Crystal	System	Theory	Remark	Energy separation of the Γ valley from the lowest conduction band minimum in the undoped crystal [eV]	Change with doping in the energy of the zone-centre valley relative to the conduction band edge [eV]	Energy of the conduction valley at 0.94 along Γ→M above the CBM, undoped host [eV]	Δ(E_valley − E_CBM) on doping for the conduction valley at fraction 0.94 from Γ toward M [eV]
Se-substituted GaAlAs2 (P-4m2, 1.56% of As atoms replaced, dopant density 3.4×10²⁰ cm⁻³)	periodically doped ordered alloy, neutral impurities, r2SCAN cell parameters from before doping, excluding SOC	TASK on r2SCAN geometries	not checked against measurements	0.161	-0.009	0.354	0.011
GaAlAs2 (space group P-4m2) with 6.25% of the As atoms replaced by C (1.4×10²¹ cm⁻³)	periodically doped ordered alloy, neutral impurities, r2SCAN cell parameters from before doping, excluding SOC	HSE06 on r2SCAN geometries	not checked against measurements	0.049	-0.122	0.254	0.050